| crystal | space group | method | result |
|---|---|---|---|
| MgCu₄Ge₂ | R-3m | r2SCAN meta-GGA | mean Bader atomic volume of magnesium 6.5 Å^3; mean Bader atomic volume of copper 12.7 Å^3; mean Bader atomic volume of germanium 22.7 Å^3 |
| Y₂WO₆ | P4₂/mnm | r2SCAN meta-GGA | mean Bader atomic volume of yttrium 12.6 Å^3; mean Bader atomic volume of tungsten 8.6 Å^3; mean Bader atomic volume of oxygen 14.7 Å^3 |
| Fe3Al2 | Fdd2 | r2SCAN meta-GGA | mean Bader atomic volume of iron 15.4 Å^3; mean Bader atomic volume of aluminum 8.5 Å^3 |
| ScAlCl₆ | C2 | r²SCAN+rVV10 | mean Bader atomic volume of scandium 9.5 Å^3; mean Bader atomic volume of aluminum 4.2 Å^3; mean Bader atomic volume of chlorine 29.6 Å^3 |
| Cu₂SO₄ | C2/c | r2SCAN meta-GGA | mean Bader atomic volume of copper 14.8 Å^3; mean Bader atomic volume of sulfur 3.5 Å^3; mean Bader atomic volume of oxygen 14.3 Å^3 |
| RbHC4O4Cl6 | C2/c | r²SCAN+rVV10 | mean Bader atomic volume of rubidium 25.3 Å^3; mean Bader atomic volume of hydrogen 1.2 Å^3; mean Bader atomic volume of carbon 5.3 Å^3; mean Bader atomic volume of oxygen 16.0 Å^3; mean Bader atomic volume of chlorine 28.9 Å^3 |
| C₈H₈BrNO | P-1 | r²SCAN+rVV10 | mean Bader atomic volume of carbon 10.3 Å^3; mean Bader atomic volume of hydrogen 5.9 Å^3; mean Bader atomic volume of oxygen 15.5 Å^3; mean Bader atomic volume of nitrogen 13.3 Å^3; mean Bader atomic volume of bromine 38.1 Å^3 |
| Sr₂FeGeO₆ | Fm-3m | r²SCAN+U | mean Bader atomic volume of strontium 14.9 Å^3; mean Bader atomic volume of iron 6.8 Å^3; mean Bader atomic volume of germanium 6.0 Å^3; mean Bader atomic volume of oxygen 11.8 Å^3 |
| Mo₂O₃(PO₄)₂ | P2₁/m | r2SCAN meta-GGA | mean Bader atomic volume of molybdenum 8.7 Å^3; mean Bader atomic volume of phosphorus 2.7 Å^3; mean Bader atomic volume of oxygen 15.6 Å^3 |
| Sc₆PtGe₂Se₃ | C2/m | r2SCAN meta-GGA | mean Bader atomic volume of scandium 11.3 Å^3; mean Bader atomic volume of platinum 31.4 Å^3; mean Bader atomic volume of germanium 30.3 Å^3; mean Bader atomic volume of selenium 29.8 Å^3 |
| Sr₂HgNpO₆ | C2/m | r2SCAN meta-GGA | mean Bader atomic volume of strontium 17.5 Å^3; mean Bader atomic volume of mercury 18.4 Å^3; mean Bader atomic volume of neptunium 13.8 Å^3; mean Bader atomic volume of oxygen 14.6 Å^3 |
| Ru₂GaSn | P4/mmm | r2SCAN meta-GGA | mean Bader atomic volume of ruthenium 16.9 Å^3; mean Bader atomic volume of gallium 11.8 Å^3; mean Bader atomic volume of tin 14.3 Å^3 |
| FeNiRhIr | Pmm2 | r2SCAN meta-GGA | mean Bader atomic volume of iron 9.6 Å^3; mean Bader atomic volume of nickel 10.1 Å^3; mean Bader atomic volume of rhodium 14.9 Å^3; mean Bader atomic volume of iridium 16.5 Å^3 |
| TlNdS₂ | R-3m | r²SCAN+rVV10 | mean Bader atomic volume of thallium 30.4 Å^3; mean Bader atomic volume of neodymium 19.2 Å^3; mean Bader atomic volume of sulfur 30.5 Å^3 |
| ordered Ba₀.₅Sr₀.₅Sn₃ | R-3m | r2SCAN meta-GGA | mean Bader atomic volume of barium 27.4 Å^3; mean Bader atomic volume of strontium 20.8 Å^3; mean Bader atomic volume of tin 33.0 Å^3 |
| CaMgAu₂Ga | I-4m2 | r2SCAN meta-GGA | mean Bader atomic volume of calcium 14.6 Å^3; mean Bader atomic volume of magnesium 6.3 Å^3; mean Bader atomic volume of gold 32.4 Å^3; mean Bader atomic volume of gallium 19.8 Å^3 |
| Mg5Rh2ZnIn2 | P4/mbm | r2SCAN meta-GGA | mean Bader atomic volume of magnesium 7.2 Å^3; mean Bader atomic volume of rhodium 31.7 Å^3; mean Bader atomic volume of zinc 33.0 Å^3; mean Bader atomic volume of indium 28.2 Å^3 |
| RuRh₃Ga₄ | P4/mmm | r2SCAN meta-GGA | mean Bader atomic volume of ruthenium 16.2 Å^3; mean Bader atomic volume of rhodium 16.2 Å^3; mean Bader atomic volume of gallium 10.7 Å^3 |
| Y₆FeTe₂ | P-62m | r²SCAN+rVV10 | mean Bader atomic volume of yttrium 21.0 Å^3; mean Bader atomic volume of iron 37.0 Å^3; mean Bader atomic volume of tellurium 39.7 Å^3 |
| Ca₂Ni₃PdP₄ | P-4m2 | r2SCAN meta-GGA | mean Bader atomic volume of calcium 12.2 Å^3; mean Bader atomic volume of nickel 12.5 Å^3; mean Bader atomic volume of palladium 17.2 Å^3; mean Bader atomic volume of phosphorus 17.7 Å^3 |
| RbLa(NH2)4 | C2/c | r2SCAN meta-GGA | mean Bader atomic volume of rubidium 28.9 Å^3; mean Bader atomic volume of lanthanum 20.6 Å^3; mean Bader atomic volume of nitrogen 20.6 Å^3; mean Bader atomic volume of hydrogen 5.7 Å^3 |
| Zr₂Co₃Ru | P6₃/mmc | r2SCAN meta-GGA | mean Bader atomic volume of zirconium 13.7 Å^3; mean Bader atomic volume of cobalt 13.7 Å^3; mean Bader atomic volume of ruthenium 19.1 Å^3 |
| MgPd3Al2 | P4/mmm | r2SCAN meta-GGA | mean Bader atomic volume of magnesium 5.8 Å^3; mean Bader atomic volume of palladium 23.4 Å^3; mean Bader atomic volume of aluminum 6.4 Å^3 |
| Zr2Pd9In | P4/mmm | r2SCAN meta-GGA | mean Bader atomic volume of zirconium 12.4 Å^3; mean Bader atomic volume of palladium 16.9 Å^3; mean Bader atomic volume of indium 14.9 Å^3 |
| Sc₂CuSi₂ | C2/m | r2SCAN meta-GGA | mean Bader atomic volume of scandium 11.6 Å^3; mean Bader atomic volume of copper 15.6 Å^3; mean Bader atomic volume of silicon 22.0 Å^3 |
| Ca₂Ag₃TaO₆ | C2/m | r2SCAN meta-GGA | mean Bader atomic volume of silver 22.3 Å^3; mean Bader atomic volume of calcium 11.7 Å^3; mean Bader atomic volume of tantalum 9.1 Å^3; mean Bader atomic volume of oxygen 14.0 Å^3 |
| Sn₃PSe₂ | I4/mmm | r²SCAN+rVV10 | mean Bader atomic volume of tin 22.2 Å^3; mean Bader atomic volume of phosphorus 25.6 Å^3; mean Bader atomic volume of selenium 28.5 Å^3 |
| Tm3Cu4Si4 | Immm | r2SCAN meta-GGA | mean Bader atomic volume of thulium 14.6 Å^3; mean Bader atomic volume of copper 14.0 Å^3; mean Bader atomic volume of silicon 19.3 Å^3 |
| AuTi₃N₂ | P6₃/mmc | r2SCAN meta-GGA | mean Bader atomic volume of gold 23.3 Å^3; mean Bader atomic volume of titanium 8.8 Å^3; mean Bader atomic volume of nitrogen 11.4 Å^3 |
| C₆H₅BF₂O₂ | P2₁/c | r²SCAN+rVV10 | mean Bader atomic volume of carbon 10.2 Å^3; mean Bader atomic volume of hydrogen 4.1 Å^3; mean Bader atomic volume of boron 2.1 Å^3; mean Bader atomic volume of oxygen 18.9 Å^3; mean Bader atomic volume of fluorine 14.8 Å^3 |
| Y₃NS₃ | Pnma | r2SCAN meta-GGA | mean Bader atomic volume of yttrium 14.4 Å^3; mean Bader atomic volume of nitrogen 16.6 Å^3; mean Bader atomic volume of sulfur 29.1 Å^3 |
| Pa₆BCl₁₅ | Im-3m | r²SCAN+rVV10 | mean Bader atomic volume of protactinium 21.2 Å^3; mean Bader atomic volume of boron 16.8 Å^3; mean Bader atomic volume of chlorine 31.2 Å^3 |